First-principles data

| formula | space group | case | theory | remark | result |
|---|---|---|---|---|---|
| gaseous AlHBr | - | name: bromohydridoaluminium | ωB97X-D3(BJ) | - | zero-point energy 0.175 eV |
| KPb₂ | P6₃/mmc, no. 194 | r2SCAN structure | HSE06 + Boltzmann transport with a constant mean free path | the same calculation in r2SCAN missed its lab check | apparent carrier concentration from the magnitude of the mean Hall coefficient at 295 K 4.16 ×10²² cm⁻³; Hall mobility per nm of mean free path at 295 K 0.675 cm²/Vs |